[r2SCAN] Ruddlesden-Popper Ba2SnO4 (I4/mmm), +1.5% uniaxial strain along [100] (remark: without LO-TO splitting): highest optical phonon frequency at Γ = 620 cm⁻¹
[HSE06+D3] rhombohedral HfS2 (R-3m), uniaxial strain ∥ [0001]: +1%: mean ε_trans = -0.031 %
[MACE-MPA-0+D3(BJ) (machine-learned potential)] triclinic Sr2In2Si2PN5 (P1): enthalpy of formation = -0.71 eV/atom
[HSE06] trigonal CaInVF6 (P312), uniaxial strain ∥ [0001]: -0.75% (remark: without LO-TO splitting): highest optical phonon frequency at Γ = 504 cm⁻¹
[GFN1-xTB (tight binding)] Sn2Ge3 (C2/m): V/N = 27.1 Å^3/atom
[HSE06] cubic Ba2InPO6 (Fm-3m): unit-cell parameter a = 7.880 Å, theoretical density = 7.011 g/cm^3, average nearest-neighbor distance = 2.003 Å, shortest bond length from Ba to its first coordination sphere = 2.795 Å, largest Ba–ligand distance in the first coordination shell = 2.795 Å
[PET-OMat-S (machine-learned potential)] cubic LaNi4Ag (F-43m): isotropic shear modulus μ (Hill approximation) = 43.45 GPa, Hill Young's modulus EH = 116.3 GPa, single-crystal elastic constant C11 = 168.8 GPa, single-crystal elastic constant C12 = 95.49 GPa, single-crystal elastic constant C44 = 48.70 GPa, Poisson's ratio (Voigt–Reuss–Hill average) = 0.338
[r2SCAN] CrVO4-type TlPO4 (remark: without LO-TO splitting): highest optical phonon frequency at Γ = 1078 cm⁻¹
[GAM] tetragonal Ga2GeS (I-42d): calculated band gap Eg = 0.24 eV
[r²SCANh] rhombohedral Na2YAgBr6 (R3): calculated band gap Eg = 4.55 eV
[Stillinger-Weber (force field)] Cd3HgTe4 (R3m), at 0.5 GPa: frequency of the lowest Γ-point optical mode (negative values denote imaginary frequencies) = 31.59 cm⁻¹
[PBEsol] tetragonal Y3IrNi2 (P4/mmm) (remark: doubtful): mean density of states in a window of roughly ±0.2 eV centred on EF = 0.578 states/eV per atom
[BEEF-vdW] tetragonal RbAlF4 (P4/mmm) (remark: without LO-TO splitting): highest optical phonon frequency at Γ = 641 cm⁻¹
[r2SCAN] orthorhombic NbV2MoB4 (Amm2): mean density of states in a window of roughly ±0.2 eV centred on EF = 0.367 states/eV per atom
[AM05] cubic HfPdGe (F-43m): single-crystal elastic constant C44 = 81.24 GPa, Poisson's ratio (Voigt–Reuss–Hill average) = 0.322, longitudinal wave speed cL in a polycrystal = 4.655 km s⁻¹, polycrystalline transverse sound velocity = 2.386 km s⁻¹, Debye temperature from elastic wave velocities = 301.0 K
[N12] trigonal InGa5As3Sb3 (P3m1), (0001)-plane biaxial strain: +1.6%: elastic strain energy = 4.695 meV atom⁻¹, half-trace of the in-plane stress tensor (compression negative) = 1.847 GPa